Calculated properties

transition-state theory on PBEsol with r2SCAN+rVV10's prefactor run on a single Co adatom on Ir(111) with a quarter monolayer of C (remark: not checked against measurements; the added element's arrangement is assumed) finished: per-path rate constant for hopping in the lowest-barrier direction at 25 °C = 2e-18 s⁻¹, per-path rate constant for hopping in the lowest-barrier direction at 100 °C = 3e-12 s⁻¹, per-path rate constant for hopping in the lowest-barrier direction at 250 °C = 3.3e-05 s⁻¹, per-path rate constant for hopping in the lowest-barrier direction at 400 °C = 0.26 s⁻¹